Computed values

We ran PET-MAD-S 1.6 (machine-learned potential) on Cs4BaBr6 in R-3c, #167 ([11-20] axis strained uniaxially by +1.2%) and found that its E(ε) − E(0) is 0.172 meV atom⁻¹ and its uniaxial stress (tension positive) is 0.105 GPa. We ran PET-MAD-S 1.6 (machine-learned potential) on TaWMoP3 in P3m1, #156 ([0001] axis strained uniaxially by +4.5%) and found that its E(ε) − E(0) is 31.76 meV atom⁻¹ and its uniaxial stress (tension positive) is 15.88 GPa. When ordered Pb3P0.5As1.5 in R-3m, #166 ((0001)-plane biaxial strain: +0.5%) is calculated with rev-vdW-DF2, the E(ε) − E(0) is 0.200 meV atom⁻¹ and the average in-plane stress (σxx + σyy)/2 (tensile > 0) is 0.173 GPa. We ran GGA-PBEsol on ordered Sn0.125Si0.875C in Cm, #8 ((001)-plane biaxial strain: -1%) and found that its E(ε) − E(0) is 3.663 meV atom⁻¹ and its average in-plane stress (σxx + σyy)/2 (tensile > 0) is -5.335 GPa. When SnSi4C5 in R3m (+2% biaxial strain in the (10-10) plane) is calculated with LDA (remark: doubtful), the E(ε) − E(0) is 13.21 meV atom⁻¹. When MgYAuPb in F-43m, #216 ((001)-plane biaxial strain: -1%) is calculated with MS2 (remark: doubtful), the E(ε) − E(0) is 0.752 meV atom⁻¹. When Pt2NiCu3 in Cm, #8 ((001)-plane biaxial strain: -1%) is calculated with GGA-PBEsol, the E(ε) − E(0) is 3.299 meV atom⁻¹ and the average in-plane stress (σxx + σyy)/2 (tensile > 0) is -4.093 GPa. We ran GFN1-xTB (tight binding) on CoNi4Si10 in I4/mmm, #139 ((001)-plane biaxial strain: +0.5%) and found that its E(ε) − E(0) is 0.088 meV atom⁻¹ and its average in-plane stress (σxx + σyy)/2 (tensile > 0) is 0.283 GPa. We ran PET-MAD-S 1.6 (machine-learned potential) on TiNbAlC in P-3m1, #164 ((0001)-plane biaxial strain: +0.75%) and found that its E(ε) − E(0) is 1.471 meV atom⁻¹ and its average in-plane stress (σxx + σyy)/2 (tensile > 0) is 2.189 GPa. We ran r²SCAN on marcasite ferrous disulfide ([001] axis strained uniaxially by +1.6%) and found that its E(ε) − E(0) is 2.780 meV atom⁻¹ and its uniaxial stress (tension positive) is 4.293 GPa. We ran GGA-PBE on zinc silicon nitride in R3m, #160 ((0001)-plane biaxial strain: +1%) and found that its E(ε) − E(0) is 2.446 meV atom⁻¹ and its average in-plane stress (σxx + σyy)/2 (tensile > 0) is 3.727 GPa. We ran PET-OMAD-S (machine-learned potential) on zinc-blende mercury(II) selenide in F-43m, #216 ((001)-plane biaxial strain: +1.5%) and found that its E(ε) − E(0) is 1.320 meV atom⁻¹ and its average in-plane stress (σxx + σyy)/2 (tensile > 0) is 0.493 GPa. We ran GGA-PBE on silver plumbite in C2/c, #15 ((001)-plane biaxial strain: +3%) and found that its E(ε) − E(0) is 3.663 meV atom⁻¹ and its average in-plane stress (σxx + σyy)/2 (tensile > 0) is 1.175 GPa. We ran PET-OMat-S (machine-learned potential) on ordered Cd0.5Zn0.5WO4 in P2, #3 (+3% (010) biaxial strain, out-of-plane dimension fixed) and found that its E(ε) − E(0) is 20.02 meV atom⁻¹ and its average in-plane stress (σxx + σyy)/2 (tensile > 0) is 7.999 GPa. We ran PET-OMAD-S (machine-learned potential) on ordered Ga0.5Al0.5P0.5Sb0.5 in Pmm2, #25 (sheared by +4.5% between the [010] and [001] axes) and found that its E(ε) − E(0) is 6.507 meV atom⁻¹ and its tangential stress is 1.894 GPa. We ran GGA-PBEsol on ordered InP0.75As0.25 in R3m, #160 (+2% (0001) biaxial strain, out-of-plane dimension fixed) and found that its E(ε) − E(0) is 9.474 meV atom⁻¹ and its average in-plane stress (σxx + σyy)/2 (tensile > 0) is 2.797 GPa. We ran PBE+D3(BJ) on Li2CdSiS4 in I-4, #82 ([001] axis strained uniaxially by -3%) and found that its E(ε) − E(0) is 1.530 meV atom⁻¹ and its uniaxial stress (tension positive) is -0.748 GPa. When ordered Mg0.75Zn0.25O in R-3m, #166 ([0001] axis strained uniaxially by +0.5%) is calculated with GGA-PBE, the E(ε) − E(0) is 0.201 meV atom⁻¹. When Li3NbS4 in P-43m, #215 ((001)-plane biaxial strain: +1.5%) is calculated with optB88-vdW, the E(ε) − E(0) is 1.243 meV atom⁻¹ and the average in-plane stress (σxx + σyy)/2 (tensile > 0) is 0.483 GPa. When Cd2STe in P3m1 (+1.5% biaxial strain in the (0001) plane, other dimensions held) is calculated with SCAN, the E(ε) − E(0) is 3.453 meV atom⁻¹ and the average in-plane stress (σxx + σyy)/2 (tensile > 0) is 1.420 GPa. When chromium orthoniobate in I-4m2, #119 ((001)-plane biaxial strain: +1%) is calculated with PET-OMat-S (machine-learned potential), the E(ε) − E(0) is 2.566 meV atom⁻¹ and the average in-plane stress (σxx + σyy)/2 (tensile > 0) is 3.281 GPa. When ordered InSe0.5S0.5 in R3m, #160 ((0001)-plane biaxial strain: +0.75%) is calculated with optB88-vdW, the E(ε) − E(0) is 0.769 meV atom⁻¹ and the average in-plane stress (σxx + σyy)/2 (tensile > 0) is 0.534 GPa. We ran GFN1-xTB (tight binding) on In3P2As in P3m1 (+1% biaxial strain in the (0001) plane) and found that its E(ε) − E(0) is 1.876 meV atom⁻¹ and its average in-plane stress (σxx + σyy)/2 (tensile > 0) is 1.097 GPa. When GeSi2O6 in C2, #5 (+3.6% (010) biaxial strain, out-of-plane dimension fixed) is calculated with GGA-PBE, the E(ε) − E(0) is 10.55 meV atom⁻¹ and the average in-plane stress (σxx + σyy)/2 (tensile > 0) is 3.479 GPa. We ran PET-MAD-S 1.6 (machine-learned potential) on copper(II) sulphide in P42/mmc, #131 ((001)-plane biaxial strain: +2%) and found that its E(ε) − E(0) is 4.560 meV atom⁻¹ and its average in-plane stress (σxx + σyy)/2 (tensile > 0) is 2.010 GPa. We ran r²SCAN on Na4H3F in P4/mmm, #123 (sheared by +0.75% between the [110] and [001] axes) and found that its E(ε) − E(0) is 0.039 meV atom⁻¹ and its tangential stress is 0.169 GPa. When zinc-blende AlAs in F-43m (-4.5% biaxial strain in the (001) plane, other dimensions held) is calculated with CHGNet 0.3.0+D3(BJ) (machine-learned potential), the E(ε) − E(0) is 48.07 meV atom⁻¹ and the average in-plane stress (σxx + σyy)/2 (tensile > 0) is -8.755 GPa. We ran PET-OMAD-S (machine-learned potential) on YSc2InN4 in P2/m, #10 ((001)-plane biaxial strain: +1.2%) and found that its E(ε) − E(0) is 4.080 meV atom⁻¹ and its average in-plane stress (σxx + σyy)/2 (tensile > 0) is 4.433 GPa. When CsReN2F2 in C2/c, #15 ([100] axis strained uniaxially by -2%) is calculated with PET-OMat-S+D3(BJ) (machine-learned potential) (remark: doubtful: it relaxed to a cell whose proportions differ from the given one's by over 8%), the E(ε) − E(0) is 0.597 meV atom⁻¹ and the uniaxial stress (tension positive) is -0.711 GPa. We ran CHGNet 0.3.0 (machine-learned potential) on AgAlO2 in P63/mmc (+1% biaxial strain in the (0001) plane) and found that its E(ε) − E(0) is 1.777 meV atom⁻¹ and its average in-plane stress (σxx + σyy)/2 (tensile > 0) is 2.607 GPa. We ran r2SCAN+D3(BJ) on W2Mo2S5Se3 in P3m1 (+1.2% biaxial strain in the (0001) plane) and found that its E(ε) − E(0) is 4.560 meV atom⁻¹ and its average in-plane stress (σxx + σyy)/2 (tensile > 0) is 3.166 GPa. When defect chalcopyrite CdIn2Te4 in I-4 (-0.8% uniaxial strain along [001]) is calculated with SevenNet-l3i5 (machine-learned potential), the E(ε) − E(0) is 0.137 meV atom⁻¹ and the uniaxial stress (tension positive) is -0.142 GPa.